ωB97M-V/C-PCM//B3LYP-D4 gives the wet chemical oxidation of the In-As bond in InAs (cluster model In(OH)$_2$(H$_2$O)-AsH$_2$) by aqueous H$_2$O$_2$ (stepwise oxidation mechanism, 4 additional explicit waters, etchant concentration 1 mol/L) (remark: this method missed its lab check; the vibrations don't confirm a saddle; includes the metal's uptake of water; the metal may hold too few waters) a TS3 free energy vs. free reactants (In-As bond rupture, 25 °C) of -272.6 kJ mol⁻¹.

ωB97M-V//ωB97X-D3(BJ) gives the gas-phase dissociation TeMe(OtBu) → TeMe + OtBu (remark: not checked against measurements) a ΔE$_{diss}$(0 K) of 2.15 eV.

DD-PBE0 on HSE06 geometries predicts that a Sc$_{\mathrm{Al}}$ center in alpha-aluminum oxide in R-3c (charge +1, spin 1/2, about C1 symmetry, nucleus: O with 3 Al at 1.86 to 2.01 Å, with the most spin) has a ¹⁷O A$_{iso}$ of -53.6 MHz, a ¹⁷O anisotropic hfi parameter (A∥ − a)/2 of -105 MHz, a quadrupolar coupling constant χ of oxygen-17 of -11.5 MHz and a Voronoi atomic spin population ρ of 0.657 electrons.

r2SCAN gives the P-4m2 phase of InAlP$_2$ in which tin substitutes for 12.5% of the aluminum atoms (1.4×10²¹ dopants per cm³) (ordered alloy, periodically repeated neutral dopants, lattice constants fixed at the undoped r2SCAN values, no SOC) (remark: not checked against measurements; its carriers are neither clearly free nor bound) a calculated average majority-spin Sn s-level energy in the gap above the valence-band edge of 1.84 eV, a calculated majority-spin Sn s gap-level bottom above the VBM of 1.63 eV, a calculated E$_{top}$(Sn s, majority spin, in gap) − E$_{VBM}$ of 1.98 eV, a filling of the majority-spin Sn s level in the gap of 92 % and a Sn projection of the majority-spin Sn s-like in-gap band of 29 %.

PBE0-D3(BJ)//ωB97X-D3(BJ) gives the gas-phase oxidative addition Ru(cod)(CO)2 + SiH2Cl2 → Ru(SiH2Cl)(cod)Cl(CO)2 (cod: 1,5-cyclooctadiene) (remark: the same calculation in ωB97M-V missed its lab check on transition metals' reaction enthalpies) a reaction enthalpy ΔH$_r$ (298 K) of -99.5 kJ mol⁻¹.

r2SCAN gives InN (P63mc) with Ge on 2.78% of the In sites (8.9×10²⁰ cm⁻³) (periodic array of neutral dopants, at the undoped r2SCAN lattice, no spin-orbit coupling) (remark: not checked against measurements) a calculated bandgap of the undoped material of 0.069 eV.

PBE0-D3(BJ)//ωB97X-D3(BJ) predicts that an intermediate of the gas-phase ligand exchange Rh(EtCp)(chd) + AlCl3 → Rh(chd)Cl + Al(EtCp)Cl2 (singlet, with both the old and the new bonds; chd: 1,3-cyclohexadiene) (remark: not checked against measurements) has a 298 K enthalpy referenced to the isolated reactants of -44.7 kJ mol⁻¹.

HSE06 predicts that interstitial O next to interstitial O in cubic Y2O3 in Ia-3 (charge -1, spin 1/2, about C1 symmetry, nucleus: O with 1 O at 2.22 Å and 4 Y at 2.26 to 2.36 Å, 2.22 Å from the atom with the most spin) (remark: this charge is never the stable one) has a p-projected spin magnetization within the atom's PAW sphere of 0.320 electrons.

ωB97M-V//ωB97X-D3(BJ) predicts that the gas-phase dissociative ionization e⁻ + Ti(SiMe3)(OMe)3 → Ti(SiMe3)(OMe)2 + OCH3⁺ (rearranged) + 2 e⁻ (remark: not checked against measurements) has a thermochemical onset at 0 K of 11.51 eV.

HISS predicts that the Vac$_{\mathrm{Zn}}$–Cu$_{\mathrm{Zn}}$ pair in zinc(II) oxide (ZnO) (net magnetization 3 μB (q = 0), 2 μB (q = -1)) has a total mass-weighted distortion ΔQ (0/-1) of 2.78 amu^½ Å and a maximum ionic displacement between the 0 and -1 charge states of 0.18 angstrom.

HSE06 predicts that a Zn$_{\mathrm{i}}$ center in zinc-blende SiGe in F-43m (an ordered alloy, charge +1, spin 1/2, about Td symmetry, nucleus: Si with 4 Ge at 2.40 Å, 7.22 Å from the atom with the most spin, mean of 4 alike) (remark: the isotropic part lacks core polarization) has a ²⁹Si isotropic hyperfine coupling constant of -4.85 MHz and a ²⁹Si dipolar hyperfine coupling T (A∥ = a$_{iso}$ + 2T) of 0.00 MHz.

rev-vdW-DF2 on r2SCAN+rVV10 geometries gives the reaction Si-O + NH3 → Si-NH2 + H-O of one molecule with one Si-O bond in non-crystalline Zn$_2$SiO$_4$ (one representative site: d(Si–O) = 1.64 Å, attacked Si neighbors 4 O, leaving O neighbors 1 Si + 2 Zn, ∠Si–O–X = 121°, 125° from this bond) (remark: barely checked against measurements; a learned potential made the glass; other bonds change too; probably about 0.2 eV too low, to judge by coupled cluster on molecules; the search is unsure in glasses with a metal; the highest of 2 saddles; includes the molecule's move from another atom, where it may react more easily; a higher saddle may lie on the way) an E$_a$ (from the molecule's lowest state next to the bond) of 1.37 eV.

RPBE on r2SCAN geometries gives a Ti$_{\mathrm{Mo}}$ center in Mo$_3$Al in Pm-3n (chemical potentials bounded by the elemental phases or spontaneous vacancy formation, competing compounds not considered) (remark: not checked against measurements) a dissolution energy of Ti from bulk Ti (Mo-rich) of -0.36 eV and a dissolution energy of Ti from bulk Ti (Al-rich) of -0.66 eV.

PBEsol at r2SCAN's lattice gives the O$_{\mathrm{P}}$–Be$_{\mathrm{In}}$ pair in indium(III) phosphide (InP) (q = +2, point group Cs) a length of the Be–O bond at the defect center in a supercell of 64 lattice sites with single-k-point sampling of 1.491 angstrom.

HSE06 gives a Cd$_{\mathrm{Si}}$ center in low quartz (silicon dioxide) (charge -1, spin 1/2, about C1 symmetry, nucleus: Si with 4 O at 1.60 to 1.62 Å, 3.51 Å from the atom with the most spin) (remark: the isotropic part lacks core polarization) a ²⁹Si A-tensor principal component of least magnitude of 1.24 MHz, an intermediate-magnitude principal value of the ²⁹Si hyperfine tensor of 2.36 MHz and a ²⁹Si A-tensor eigenvalue of greatest magnitude of 2.53 MHz.

r2SCAN predicts that an In atom (bonded to 6 O; 3.53 Å from the defect) at an O vacancy holding two H (charge 0; as two H on metals; the missing O was bonded to 2 Ga and 1 Zn; nearest metals Ga at 1.6 Å, Ga at 2.1 Å, Zn at 2.1 Å, Ga at 3.2 Å and In at 3.5 Å) in amorphous indium gallium zinc oxide with an atomic ratio of In:Ga:Zn = 10:1:1 (remark: such values missed their lab check, which had only other elements; a learned potential made the glass; includes a lasting rearrangement of the glass; the sign means little, as η is near 1) has a ¹¹⁵In NQCC (C_Q) of 222 MHz and an asymmetry η$_Q$ of the quadrupole coupling tensor of 0.94.

PBEsol on rescaled r2SCAN geometries gives a free-standing 0.81 nm thick (101) film of Al3Hf in I4/mmm (D022 structure, 9 atomic layers, both faces Al-terminated and cut 0.90 Å above the next Al layer) (remark: partly reconstructed from the ideal cut) an electronic density of states at the Fermi energy, N(E$_F$) of 0.235 states/(eV atom).

r2SCAN predicts that V_O + 2 H near the a-Al$_2$O$_3$/a-SiO$_2$ interface (a-Al$_2$O$_3$ side of interface 1, d = 5.2 Å) (remark: one site in one model; a nearby site is lower; a lower state of another sort isn't counted; includes a wider rearrangement of the stack; a lower structure may be missing; the passivant doesn't stay bonded at the defect; an unsure charge correction; not checked against measurements) has a binding energy of 2 H relative to free atoms (positive = bound), with the Fermi level at the valence band maximum of amorphous Al$_2$O$_3$ of 8.50 eV.

optB88-vdW//rev-vdW-DF2 predicts that the reaction RuOF4* → RuOF3* + F* on Ru(0001) precovered with 15.7 Zn per nm² (1.02 nm² cell) (remark: the same calculation in rev-vdW-DF2 missed its lab check on clean surfaces' barriers; the barrier may be far too high, as the path may not begin at the reactant's lowest pose; it binds differently on the clean surface) has a ΔΔE_TS (covered − clean, each vs. gas phase) of 1.84 eV.

r2SCAN on r2SCAN+rVV10 geometries predicts that a Cl atom (bonded to Si, and to Zr of the surface) of intact adsorbed SiH2Cl2 on pristine monoclinic ZrO$_2$(-111) (adsorbed at a surface density of 0.75 × 10¹⁴ per cm²) (remark: at best metastable, as a reacted form is lower) has a ground-state QTAIM charge of Cl of -0.75 e, a Bader atomic charge q(Cl) in the core-hole final state, hole charge counted of -0.02 e and an adsorbate Bader electron gain in the core-hole state (overstates charge transfer) of 0.20.

ωB97M-V/SMD//B3LYP-D4 gives the aqueous etching reaction in which HF acts with H$_3$PO$_4$ to split the Si–N bond of Si(NH$_2$)$_3$-NH$_2$ (a model cluster for Si3N4) (3 extra explicit H2O, [preassociated etchant] = 1 M, associative alternative to the lowest-energy path found) (remark: this method missed its lab check; rough, as a constrained structure stands in for a saddle; ωB97M-V's Si-N barriers are far below those from measured etch rates) an overall free-energy barrier ΔG‡ (25 °C, largest climb from the reactants or any earlier minimum) of 40.2 kJ mol⁻¹.

transition-state theory with Eckart tunneling on ωB97M-V//ωB97X-D3(BJ) gives MoOCl$_4$(g) + CH$_3$C(O)OH(g) → MoO(CH$_3$C(O)O)Cl$_3$(g) + HCl(g) (remark: this method missed its lab check on rates; overstated, as the saddle lies below the reactants) a log₁₀ of the rate coefficient in cm³ molecule⁻¹ s⁻¹ at 100 °C in the high-pressure limit of -12.8, a log₁₀ of the rate coefficient in cm³ molecule⁻¹ s⁻¹ at 200 °C in the high-pressure limit of -13.2, a log₁₀ of the rate coefficient in cm³ molecule⁻¹ s⁻¹ at 300 °C in the high-pressure limit of -13.4 and a log₁₀ of the rate coefficient in cm³ molecule⁻¹ s⁻¹ at 400 °C in the high-pressure limit of -13.5.

HSE06 predicts that an O vacancy with 2 N in place of 2 O beside it near the interface of amorphous SiO2 on β-Ga2O3(-201) (1.0 Å into the β-Ga2O3 from interface 1) (remark: one site in one model) has a net spin polarization N↑ − N↓ in charge state -2 of 0.00 μB.

DD-PBE0 on HSE06 geometries gives the Vac$_{\mathrm{O}}$–La$_{\mathrm{Zr}}$ pair in zirconium orthosilicate (ZrSiO$_4$) in I4$_1$/amd (charge 0, spin 1/2, about Cs symmetry, nucleus: Si with 3 O at 1.61 to 1.62 Å, with the most spin) (remark: this charge is never the stable one) a Voronoi atomic spin population ρ of 0.548 electrons.